Relaxed structures from a DFT study of interstitial H near the interface of SiO2 on Si0.5Ge0.5(001) strained to Si

They can include metastable forms and reference structures, such as a clean host or a free molecule. Learned potentials proposed many of the starting structures, and made any amorphous part.

A periodic cell (Ge88H13O138Si178, charge +1), relaxed in HSE06:
417
Lattice="10.8886 10.8886 0 -10.8886 10.8886 0 0.5626 0.159 30.5215" pbc="T T T"
O -8.028 8.158 0.143
O 2.855 8.211 0.101
O -2.484 2.701 0.255
O -2.516 13.557 0.261
Si 1.505 7.38 0.394
Si -6.955 9.315 0.626
Si 3.959 9.359 0.632
Si -6.407 14.972 0.626
Si 4.395 15.044 0.624
Si 1.695 17.966 0.588
Si -1.795 9.126 0.736
Si -9.559 12.105 0.697
Si 1.316 12.112 0.698
Si 7.31 12.454 0.747
Si -1.738 19.998 0.742
Si -3.399 7.336 0.773
Si -3.591 12.414 0.756
Si -1.442 14.668 0.843
Si -3.369 18.227 0.765
Si -1.437 3.825 0.855
H 2.057 5.985 1.081
Ge -5.277 8.218 1.946
Ge 5.633 8.225 1.926
Si 2.81 16.291 1.875
Si -2.593 5.497 2.027
Ge 0.071 8.3 2.011
Si -8.081 10.86 2.011
Si 2.82 10.894 2.011
Ge 5.724 13.686 2.032
Si -2.568 16.379 2.012
Ge 0.136 19.112 1.964
Ge 0.115 2.624 2.15
Si 3.009 5.193 2.109
Si -2.61 10.825 2.132
Si 8.289 10.83 2.105
Ge -5.137 13.635 2.081
Ge 0.118 13.518 2.166
Ge -6.686 6.765 3.32
Ge -1.173 6.766 3.446
Ge 4.255 6.811 3.366
Si -9.4 9.538 3.432
Si 1.515 9.566 3.438
Ge -6.673 12.248 3.375
Ge 4.231 12.291 3.365
Si 1.543 14.968 3.386
Ge -1.169 17.679 3.438
Si 1.52 3.991 3.474
Si -3.884 4.151 3.482
Si -4.006 9.537 3.479
Si 6.886 9.56 3.47
Si -3.857 15.04 3.478
Ge -1.255 12.161 3.561
Ge 9.626 12.161 3.555
Si -8.016 8.171 4.757
Si -2.576 8.191 4.803
Si 2.866 8.179 4.777
Si 2.888 13.658 4.796
Ge 0.184 16.277 4.848
Ge 5.555 16.325 4.84
Si -2.585 19.082 4.792
Si -2.571 2.763 4.857
Ge 0.188 5.389 4.874
Ge 0.153 10.812 4.933
Ge -5.343 10.88 4.879
Ge 5.541 10.899 4.864
Si -7.983 13.597 4.851
Si -2.563 13.648 4.869
Ge -5.303 16.308 4.86
Ge 0.147 21.693 4.922
Ge -3.907 6.812 6.23
Ge 1.577 6.803 6.242
Si -6.731 9.503 6.222
Si 4.165 9.523 6.222
Ge 1.559 12.267 6.233
Si 4.193 14.978 6.241
Ge -3.897 17.713 6.242
Ge 1.573 17.69 6.223
Si -1.227 4.06 6.261
Si -1.27 9.487 6.274
Ge -9.345 12.229 6.263
Ge -3.919 12.27 6.255
Ge 6.968 12.274 6.254
Si -6.688 14.969 6.252
Si -1.215 14.957 6.256
Si -1.279 20.377 6.267
Si -2.578 5.401 7.63
Ge -5.31 8.207 7.636
Ge 0.144 8.166 7.647
Ge 5.575 8.212 7.637
Si 2.851 10.852 7.639
Si -2.57 16.29 7.631
Ge 0.144 19.052 7.634
Ge 0.155 2.735 7.672
Si 2.884 5.414 7.667
Si -8.035 10.828 7.654
Si -2.588 10.861 7.656
Si 8.297 10.861 7.653
Ge 0.16 13.628 7.668
Ge -5.297 13.653 7.664
Ge 5.583 13.659 7.653
Si 2.878 16.308 7.658
Ge -1.238 6.765 9.043
Si 1.517 9.521 9.043
Ge -6.703 12.245 9.026
Ge 4.187 12.251 9.024
Ge -1.233 17.658 9.041
Si 1.511 20.395 9.049
Si 1.55 4.07 9.058
Ge 4.211 6.814 9.075
Si -3.935 9.54 9.052
Si 6.952 9.543 9.053
Ge -1.25 12.24 9.075
Ge 9.633 12.237 9.078
Si -3.894 14.977 9.057
Si 1.552 14.963 9.055
Si 6.988 14.974 9.055
Ge 4.209 17.698 9.072
Si -2.592 8.167 10.404
Si 8.297 8.167 10.402
Ge 0.156 5.383 10.458
Si 2.849 8.208 10.463
Ge 0.147 10.838 10.473
Ge -5.324 10.89 10.452
Ge 5.562 10.893 10.451
Si -8.002 13.628 10.455
Si -2.585 13.642 10.482
Si 2.886 13.632 10.454
Si 8.299 13.642 10.482
Ge -5.269 16.304 10.471
Ge 0.156 16.272 10.457
Ge 5.616 16.303 10.471
Si 2.849 19.09 10.466
Ge 0.145 21.724 10.473
Si -1.287 9.483 11.812
Si 9.6 9.482 11.813
Si -1.227 4.07 11.878
Si 4.227 4.073 11.858
Ge -3.879 6.807 11.876
Ge 1.544 6.775 11.861
Si -6.723 9.576 11.85
Si 4.167 9.578 11.851
Ge -9.324 12.234 11.856
Ge 1.567 12.236 11.856
Ge -3.971 12.289 11.888
Ge 6.916 12.288 11.89
Si -1.225 14.96 11.879
Si 4.226 14.961 11.861
Ge -3.876 17.697 11.876
Ge 1.545 17.659 11.865
Ge 0.066 8.119 13.215
Ge -5.314 8.242 13.193
Ge 5.575 8.242 13.192
Si -2.657 10.8 13.177
Si 8.231 10.799 13.179
Ge 0.067 19.007 13.215
Ge 0.176 2.721 13.252
Si -2.541 5.412 13.291
Si 2.923 5.405 13.26
Si -8.018 10.885 13.327
Si 2.87 10.886 13.328
Ge 0.177 13.61 13.253
Si -2.54 16.301 13.291
Si 2.922 16.29 13.264
Ge -5.334 13.685 13.376
Ge 5.552 13.683 13.379
Ge -1.276 12.136 14.504
Ge 9.612 12.136 14.505
Si 1.593 4.061 14.638
Ge 4.265 6.852 14.628
Si 1.464 9.446 14.555
Si 1.593 14.946 14.642
Ge 4.264 17.74 14.628
Si 1.464 20.334 14.555
Si -3.977 9.534 14.656
Si 6.912 9.533 14.658
Si -3.868 15.034 14.736
Si 7.02 15.034 14.736
Ge -1.249 6.78 14.764
Ge -6.721 12.284 14.828
Ge 4.167 12.283 14.832
Ge -1.249 17.668 14.766
Si 0.054 10.722 15.864
Si 0.054 21.61 15.864
Si 2.802 8.17 15.971
Si -2.513 13.545 15.956
Si 8.374 13.545 15.956
Si 2.802 19.059 15.973
Ge 0.251 5.377 16.071
Ge -5.068 5.714 16.116
Ge 5.823 5.716 16.117
Si -2.639 8.236 16.077
Si 8.25 8.234 16.08
Ge 0.251 16.264 16.073
Si 3.011 2.994 16.218
Ge -5.264 10.88 16.168
Ge 5.623 10.876 16.17
Si 3.008 13.879 16.223
O 1.085 0.881 16.581
O 1.082 11.771 16.584
Si -0.807 3.608 17.227
Si -0.808 14.496 17.23
Si 4.233 4.602 17.35
Si 1.83 6.573 17.383
Si -6.904 9.606 17.358
Si 3.984 9.601 17.36
Si 9.434 9.75 17.356
Si -1.456 9.75 17.356
Si -3.571 12.054 17.409
Si 7.318 12.052 17.408
Si 4.231 15.489 17.35
Si 1.83 17.461 17.384
Si 0.804 2.005 17.715
O 2.294 2.659 17.706
Si 0.801 12.891 17.721
O 2.291 13.544 17.712
Ge -3.949 7.182 17.777
Ge 6.942 7.18 17.784
O 3.072 5.636 17.897
O -2.47 10.934 17.896
O 8.42 10.934 17.895
O 3.071 16.524 17.897
H -7.816 10.568 18.034
H 3.072 10.563 18.036
H -1.238 4.014 18.575
O -5.868 14.858 18.624
H -1.245 14.906 18.575
O 5.019 14.856 18.623
O 1.104 7.2 18.695
O -0.895 8.947 18.67
O -4.076 12.904 18.705
O 6.811 12.9 18.704
O 1.101 18.085 18.695
O -0.896 19.834 18.67
Si -5.553 8.558 18.896
Si 5.334 8.554 18.899
O 0.33 1.227 19.049
O 0.325 12.109 19.052
O -3.339 4.473 19.407
Si -0.25 7.665 19.429
Si -4.564 14.29 19.378
Si 6.327 14.29 19.373
O -3.341 15.363 19.422
Si -0.25 18.554 19.432
O -1.289 6.411 19.462
O -1.291 17.301 19.474
Si -2.868 6.02 19.645
O -4.951 9.847 19.736
O 5.932 9.848 19.734
Si -2.869 16.91 19.66
O -6.139 7.537 20.043
O 4.756 7.534 20.052
Si 0.044 1.248 20.633
Si 0.045 12.132 20.638
O 0.163 8.145 20.915
O -5.039 13.989 20.875
O 5.857 13.994 20.873
O 0.169 19.039 20.914
O -1.542 12.077 21.008
O 9.344 12.076 20.995
O 0.677 2.614 21.181
O -3.138 6.319 21.229
Si -5.241 10.408 21.232
Si 5.646 10.411 21.229
O -10.177 10.787 21.243
O 0.709 10.78 21.249
O 0.686 13.496 21.178
O -3.135 17.207 21.246
O -6.234 11.675 21.292
O 4.658 11.681 21.29
O -7.624 13.858 21.52
O 3.273 13.866 21.52
Si -6.318 7.675 21.65
Si 4.575 7.678 21.658
Si -6.167 13.229 21.736
Si 4.728 13.235 21.735
O -3.84 10.898 21.842
O 7.051 10.892 21.835
O 1.606 4.97 21.921
Si 0.048 9.439 21.874
O 1.602 15.857 21.917
Si 0.054 20.334 21.871
O 3.055 7.271 22.017
O 3.05 18.16 22.009
Si 1.792 3.35 22.074
O -5.944 9.201 22.061
O 4.94 9.208 22.061
O -1.532 9.712 22.12
O 9.364 9.716 22.119
Si -2.285 11.141 22.113
Si 8.604 11.142 22.104
Si 1.797 14.239 22.071
O -5.353 6.68 22.466
O 5.542 6.693 22.484
Si -3.859 6.116 22.668
Si -3.857 17.004 22.685
Si 2.343 6.077 22.837
Si 2.339 16.967 22.831
O -3.889 4.564 23.144
O -3.902 15.449 23.151
O 0.772 9.153 23.279
O -5.667 13.415 23.265
O 5.233 13.419 23.263
O 0.786 20.052 23.272
O 8.745 11.844 23.544
O 1.534 2.824 23.576
O 3.484 5.253 23.634
O -2.139 11.833 23.558
O 1.54 13.71 23.572
O 3.482 16.145 23.627
O -3.157 6.98 23.844
O 1.354 6.696 23.947
O 1.348 17.588 23.937
O -3.152 17.849 23.874
Si -4.678 14.385 24.102
Si 6.22 14.393 24.097
H 1.981 3.24 24.316
H 1.988 14.124 24.313
Si 0.675 18.96 24.449
Si 0.668 8.061 24.456
O -0.853 7.727 24.793
O -0.852 18.643 24.779
O -3.669 13.449 24.942
O 7.228 13.457 24.942
Si -2.787 12.096 25.001
Si 8.106 12.102 24.991
Si 3.936 5.12 25.163
Si -2.307 7.217 25.195
O -5.55 15.226 25.177
O 5.347 15.241 25.166
Si 3.934 16.006 25.157
Si -2.289 18.115 25.212
O -3.69 10.81 25.438
O 7.202 10.816 25.429
O 2.752 4.234 25.841
O 4.083 6.572 25.838
O 1.37 8.635 25.777
O 2.76 15.098 25.819
O 4.064 17.456 25.838
O 1.38 19.527 25.768
O -2.202 5.799 25.992
O -1.561 12.334 26.028
O 9.344 12.331 26.007
O -2.15 16.718 26.035
O -2.936 8.363 26.161
O 7.964 8.376 26.17
O -5.447 8.836 26.211
O 5.453 8.84 26.231
Si -4.002 9.555 26.418
Si 6.898 9.568 26.421
H -8.05 10.619 26.363
H 2.826 10.619 26.37
O 0.775 2.699 26.683
O 0.777 13.57 26.662
Si -6.338 7.67 26.915
Si 4.562 7.669 26.922
Si -8.733 9.448 26.924
Si 2.152 9.443 26.928
Si -0.721 2.232 27.136
Si 2.049 3.578 27.132
Si -0.716 13.128 27.14
Si 2.05 14.452 27.113
O -1.527 3.605 27.481
Si -1.937 5.176 27.457
O -7.631 8.411 27.546
O 3.26 8.407 27.547
O -1.505 14.507 27.493
Si -1.896 16.085 27.5
O 3.139 13.511 27.843
O -3.968 10.167 27.928
O 6.932 10.195 27.924
O -7.746 13.53 27.858
O -5.569 15.051 27.936
O 5.293 15.067 27.923
O 5.414 6.846 28.044
O -5.471 6.858 28.028
O 1.101 20.846 28.045
O 1.632 4.777 28.127
O -0.713 6.031 28.124
O 1.105 9.938 28.068
O 1.634 15.654 28.095
O -0.684 16.925 28.202
O -3.281 5.36 28.326
O -5.486 12.346 28.255
O 5.407 12.373 28.265
O -3.264 16.256 28.343
O -0.516 12.075 28.368
O 10.359 12.071 28.363
Si -6.289 13.718 28.52
Si 4.583 13.735 28.523
Si -4.846 16.35 28.602
Si 6.026 16.357 28.594
Si 0.558 5.582 29.008
Si -4.715 11.121 28.996
Si 6.198 11.157 28.992
Si 0.14 10.765 29.067
Si 11.03 10.763 29.061
Si 0.6 16.421 29.059
O 1.357 6.864 29.634
O 9.927 9.746 29.687
O -0.973 9.75 29.687
O -5.777 10.227 29.831
O 5.144 10.257 29.84
O 1.429 17.601 29.787
H -3.105 7.234 29.865
H -3.111 18.138 29.863
O -3.631 11.806 29.974
O 7.29 11.844 29.955
O -6.432 14.011 30.112
O 4.42 14.047 30.106
O 0.027 15.371 30.133
H 2.492 2.266 30.23
O 0.028 4.625 30.179
O 5.769 5.38 30.211
H 2.473 13.144 30.213
O 5.767 16.285 30.2
O -9.928 11.223 30.373
O 0.96 11.198 30.389

A periodic cell (Ge88H13O138Si178, net moment 1 μB), relaxed in HSE06:
417
Lattice="10.8886 10.8886 0 -10.8886 10.8886 0 0.5626 0.159 30.5215" pbc="T T T"
O 2.829 8.24 0.115
O -8.021 8.151 0.152
O -2.528 2.675 0.289
O -2.507 13.545 0.269
Si -6.949 9.31 0.638
Si 3.941 9.345 0.62
Si 4.392 15.028 0.633
Si 1.703 17.958 0.596
Si -1.724 9.057 0.729
Si -9.555 12.101 0.706
Si 1.317 12.106 0.709
Si -6.437 15.046 0.666
Si -3.381 7.319 0.774
Si -3.585 12.402 0.766
Si 7.284 12.422 0.781
Si -3.377 18.231 0.779
Si -1.742 19.996 0.754
Si -1.454 3.788 0.854
Si -1.445 14.665 0.85
Si 2.831 5.429 1.883
Ge -5.261 8.212 1.945
Ge 5.623 8.234 1.935
Si 2.812 16.282 1.885
Si -2.582 5.485 2.035
Ge 0.112 8.188 2.013
Si -8.078 10.857 2.021
Si 2.809 10.869 2.014
Si -2.577 16.375 2.015
Ge 0.138 19.107 1.965
Si -2.573 10.785 2.112
Si 8.296 10.821 2.13
Ge -5.15 13.645 2.062
Ge 5.703 13.666 2.053
Ge 0.126 2.635 2.151
Ge 0.116 13.514 2.172
Ge -6.677 6.762 3.319
Ge 4.217 6.787 3.318
Si 1.537 4.095 3.371
Si -9.398 9.534 3.434
Si 1.506 9.519 3.421
Ge -6.677 12.271 3.369
Ge 4.206 12.27 3.374
Si 1.54 14.961 3.395
Ge -1.173 17.674 3.438
Si -3.885 4.141 3.478
Ge -1.206 6.791 3.476
Si -3.999 9.541 3.475
Si 6.885 9.551 3.478
Si -3.866 15.028 3.477
Ge -1.257 12.144 3.556
Ge 9.64 12.168 3.556
Si -8.013 8.167 4.756
Si -2.612 8.189 4.831
Si 2.882 8.173 4.766
Si 2.878 13.646 4.806
Si -8.007 13.665 4.786
Ge -5.325 16.32 4.825
Ge 0.18 16.275 4.85
Ge 5.555 16.315 4.84
Si -2.585 19.078 4.797
Si -2.569 2.76 4.858
Ge 0.175 5.387 4.851
Ge 0.152 10.787 4.919
Ge -5.349 10.891 4.863
Ge 5.537 10.893 4.869
Si -2.563 13.641 4.861
Ge 0.152 21.695 4.923
Ge -3.931 6.809 6.25
Ge 1.572 6.8 6.221
Si -6.729 9.511 6.214
Si 4.162 9.514 6.223
Ge 1.547 12.25 6.231
Ge -9.337 12.268 6.223
Ge -3.923 12.269 6.25
Si -6.694 14.979 6.229
Si 4.189 14.971 6.241
Ge -3.91 17.702 6.225
Ge 1.573 17.688 6.222
Si -1.223 4.064 6.255
Si -1.277 9.483 6.274
Ge 6.967 12.271 6.251
Si -1.219 14.95 6.253
Si -1.277 20.378 6.266
Si -2.579 5.4 7.628
Ge -5.329 8.21 7.644
Ge 0.146 8.16 7.637
Ge 5.576 8.207 7.632
Si 2.849 10.847 7.639
Si -8.039 10.852 7.627
Ge -5.307 13.659 7.645
Si -2.577 16.289 7.621
Ge 0.145 19.053 7.631
Ge 0.154 2.736 7.664
Si 2.878 5.417 7.653
Si -2.593 10.861 7.654
Si 8.296 10.86 7.652
Ge 0.155 13.621 7.665
Ge 5.584 13.656 7.651
Si 2.874 16.304 7.658
Si 1.549 4.071 9.049
Ge -1.239 6.766 9.037
Si 1.512 9.516 9.039
Si 6.952 9.539 9.05
Ge 4.185 12.249 9.02
Ge -6.704 12.25 9.015
Si -3.901 14.975 9.047
Ge -1.237 17.656 9.032
Si 1.513 20.409 9.032
Ge 4.206 6.811 9.067
Si -3.939 9.54 9.05
Ge -1.257 12.239 9.075
Ge 9.633 12.238 9.072
Si 1.548 14.958 9.053
Si 6.987 14.973 9.053
Ge 4.197 17.699 9.076
Si -2.593 8.166 10.4
Si 8.298 8.165 10.399
Ge -5.329 10.894 10.446
Ge 5.561 10.89 10.447
Si -8.004 13.63 10.449
Ge 0.154 5.382 10.452
Si 2.848 8.207 10.459
Ge 0.143 10.836 10.469
Si -2.592 13.644 10.478
Si 2.885 13.63 10.452
Si 8.298 13.641 10.479
Ge -5.274 16.303 10.464
Ge 0.152 16.271 10.451
Ge 5.613 16.303 10.467
Si 2.841 19.099 10.461
Ge 0.144 21.725 10.468
Si -1.29 9.483 11.81
Si 9.6 9.482 11.81
Si -6.725 9.579 11.847
Si 4.165 9.577 11.848
Si -1.228 4.071 11.874
Si 4.225 4.073 11.855
Ge -3.88 6.807 11.872
Ge 1.543 6.774 11.856
Ge -9.324 12.235 11.851
Ge 1.564 12.234 11.852
Ge -3.974 12.289 11.885
Ge 6.916 12.286 11.886
Si -1.229 14.961 11.874
Si 4.224 14.961 11.858
Ge -3.879 17.695 11.871
Ge 1.538 17.663 11.858
Ge 0.176 2.722 13.248
Ge 0.067 8.12 13.211
Ge -5.315 8.244 13.189
Ge 5.575 8.242 13.189
Si -2.659 10.801 13.175
Si 8.232 10.799 13.177
Ge 0.175 13.611 13.248
Ge 0.064 19.007 13.216
Si -2.542 5.413 13.288
Si 2.921 5.405 13.257
Si -8.02 10.886 13.325
Si 2.869 10.885 13.325
Si -2.543 16.301 13.289
Si 2.919 16.294 13.257
Ge -5.337 13.684 13.375
Ge 5.552 13.683 13.374
Ge -1.277 12.137 14.503
Ge 9.614 12.136 14.503
Si 1.593 4.062 14.636
Ge 4.265 6.853 14.625
Si 1.463 9.446 14.553
Si 1.592 14.948 14.637
Ge 4.263 17.742 14.624
Si 1.463 20.335 14.554
Si -3.979 9.535 14.655
Si 6.911 9.533 14.655
Si -3.87 15.034 14.735
Si 7.019 15.033 14.732
Ge -1.249 6.782 14.76
Ge -6.723 12.283 14.828
Ge 4.166 12.284 14.828
Ge -1.252 17.668 14.765
Si 0.053 10.723 15.862
Si 0.054 21.611 15.864
Si 2.803 8.171 15.971
Si -2.515 13.545 15.956
Si 8.374 13.546 15.953
Si 2.8 19.058 15.972
Ge 0.251 5.379 16.069
Ge -5.068 5.715 16.113
Ge 5.822 5.718 16.117
Si -2.639 8.237 16.075
Si 8.246 8.234 16.081
Ge 0.249 16.262 16.071
Si 3.01 2.995 16.215
Ge -5.267 10.877 16.171
Ge 5.624 10.879 16.168
Si 3.009 13.881 16.219
O 1.083 0.876 16.592
O 1.082 11.768 16.587
Si -0.807 3.609 17.223
Si -0.809 14.494 17.23
Si 4.232 4.603 17.347
Si 4.232 15.491 17.348
Si 1.831 6.574 17.382
Si -6.904 9.599 17.362
Si 3.985 9.604 17.36
Si 9.431 9.75 17.353
Si -1.456 9.751 17.355
Si -3.572 12.053 17.409
Si 7.318 12.054 17.407
Si 1.828 17.46 17.381
Si 0.803 2.008 17.716
O 2.292 2.661 17.705
Si 0.803 12.891 17.721
O 2.292 13.547 17.709
Ge -3.945 7.179 17.776
Ge 6.939 7.182 17.787
O 3.071 5.635 17.897
O -2.469 10.935 17.897
O 8.42 10.935 17.896
O 3.071 16.524 17.897
H -7.814 10.559 18.043
H 3.074 10.566 18.036
H -1.24 4.016 18.571
O -5.868 14.857 18.62
H -1.243 14.905 18.576
O 5.022 14.859 18.622
O 1.107 7.202 18.695
O -0.893 8.949 18.67
O -4.076 12.903 18.707
O 6.813 12.904 18.704
O 1.1 18.084 18.694
O -0.896 19.835 18.668
Si -5.549 8.55 18.898
Si 5.334 8.559 18.903
O 0.332 1.242 19.057
O 0.336 12.112 19.057
O -3.336 4.476 19.41
Si -0.246 7.669 19.431
Si -4.564 14.291 19.376
Si 6.329 14.293 19.373
O -3.341 15.363 19.42
Si -0.251 18.555 19.43
O -1.285 6.414 19.467
O -1.292 17.303 19.476
Si -2.864 6.024 19.648
O -4.949 9.845 19.732
O 5.934 9.851 19.74
Si -2.87 16.91 19.663
O -6.12 7.529 20.054
O 4.751 7.541 20.056
Si 0.048 1.254 20.641
Si 0.054 12.134 20.642
O 0.172 8.15 20.915
O -5.041 13.993 20.873
O 5.861 13.998 20.873
O 0.171 19.042 20.911
O -1.534 12.079 21.007
O 9.348 12.08 21.003
O 0.68 2.616 21.199
O -3.131 6.322 21.233
Si -5.236 10.41 21.226
Si 5.652 10.413 21.236
O -10.172 10.789 21.243
O 0.692 13.499 21.185
O 0.716 10.783 21.256
O -6.23 11.676 21.284
O 4.666 11.686 21.3
O -3.132 17.2 21.252
O -7.621 13.856 21.532
O 3.278 13.868 21.525
Si -6.302 7.675 21.661
Si 4.575 7.682 21.663
Si -6.163 13.227 21.737
Si 4.736 13.241 21.741
O -3.834 10.899 21.83
O 7.058 10.892 21.842
O 1.614 4.971 21.935
Si 0.055 9.441 21.88
O 1.611 15.86 21.927
Si 0.06 20.336 21.871
O 3.056 7.276 22.027
O 3.068 18.155 22.017
Si 1.798 3.352 22.09
O -5.938 9.206 22.061
O 4.944 9.211 22.067
O -1.526 9.712 22.117
O 9.37 9.718 22.123
Si -2.28 11.142 22.11
Si 8.611 11.145 22.113
Si 1.804 14.241 22.079
O -5.331 6.694 22.489
O 5.546 6.694 22.482
Si -3.837 6.125 22.681
Si -3.857 17.001 22.691
Si 2.352 16.967 22.843
Si 2.347 6.082 22.851
O -3.875 4.572 23.153
O -3.908 15.446 23.156
O 0.775 9.157 23.286
O -5.655 13.401 23.264
O 5.242 13.43 23.267
O 0.798 20.052 23.267
O 1.541 2.828 23.592
O 3.492 5.266 23.648
O -2.139 11.833 23.553
O 8.756 11.846 23.552
O 1.546 13.71 23.578
O 3.49 16.14 23.639
O -3.114 6.986 23.847
O 1.361 17.593 23.944
O -3.154 17.845 23.88
O 1.347 6.7 23.95
Si -4.676 14.376 24.108
Si 6.232 14.4 24.105
H 1.972 3.25 24.339
H 1.99 14.121 24.323
Si 0.68 18.964 24.45
Si 0.687 8.074 24.476
O -0.834 7.762 24.841
O -0.849 18.642 24.759
O -3.658 13.446 24.943
O 7.236 13.458 24.944
Si -2.782 12.09 25.001
Si 8.119 12.105 25.002
Si 3.94 5.115 25.18
Si -2.289 7.232 25.216
O -5.556 15.203 25.184
O 5.36 15.248 25.172
Si 3.939 16 25.172
Si -2.279 18.11 25.213
O -3.695 10.808 25.428
O 7.221 10.816 25.437
O 2.74 4.245 25.844
O 1.431 8.642 25.773
O 2.771 15.081 25.829
O 1.372 19.54 25.77
O 4.114 6.56 25.86
O 4.057 17.453 25.85
O -2.186 5.816 26.009
O -1.549 12.319 26.018
O 9.355 12.344 26.014
O -2.128 16.71 26.028
O -2.946 8.372 26.169
O 7.982 8.374 26.172
O -5.456 8.834 26.214
O 5.47 8.84 26.223
Si -4.015 9.563 26.422
Si 6.914 9.565 26.428
H -8.059 10.628 26.375
H 2.902 10.597 26.404
O 0.78 2.705 26.702
O 0.798 13.539 26.658
Si -6.348 7.672 26.925
Si 4.61 7.657 26.938
Si -8.744 9.457 26.933
Si 2.203 9.431 26.951
Si -0.698 13.1 27.136
Si 2.069 14.418 27.122
Si -0.718 2.247 27.152
Si 2.036 3.614 27.152
O -1.527 3.62 27.481
Si -1.94 5.192 27.481
O -7.644 8.415 27.548
O -1.473 14.49 27.475
Si -1.856 16.07 27.489
O 3.3 8.378 27.571
O 3.159 13.469 27.837
O -3.994 10.194 27.92
O 6.943 10.186 27.93
O -7.745 13.589 27.884
O 5.269 15.072 27.924
O -5.487 6.861 28.041
O 5.521 6.856 28.027
O -5.533 15.068 27.954
O 1.085 20.851 28.05
O 1.586 4.829 28.104
O 1.141 9.938 28.064
O 1.664 15.608 28.122
O -0.75 6.062 28.18
O -0.63 16.91 28.167
O -3.305 5.353 28.318
O -5.512 12.372 28.298
O 5.447 12.378 28.262
O -0.509 12.04 28.355
O 10.35 12.078 28.374
O -3.206 16.238 28.351
Si 4.595 13.722 28.526
Si -6.29 13.762 28.557
Si -4.785 16.35 28.628
Si 6.008 16.356 28.602
Si -4.729 11.137 29.01
Si 6.2 11.144 29.001
Si 0.517 5.572 29.059
Si 0.161 10.739 29.07
Si 11.02 10.769 29.074
Si 0.625 16.402 29.062
H 3.589 6.206 29.452
O -0.943 9.713 29.68
O 9.919 9.749 29.698
O 1.268 6.783 29.836
O -5.78 10.225 29.84
O 5.126 10.259 29.827
O 1.455 17.584 29.785
H -3.12 7.215 29.873
H -3.094 18.154 29.868
O -3.626 11.803 29.976
O 7.288 11.806 29.984
O -0.036 4.489 30.105
O 4.427 14.03 30.108
O -6.452 14.08 30.136
O 0.017 15.375 30.135
H 2.518 2.239 30.233
H 2.477 13.146 30.232
O -5.017 16.261 30.239
O 5.755 16.275 30.207
O -9.931 11.222 30.381
O 0.952 11.213 30.391
Si 2.789 6.883 30.487
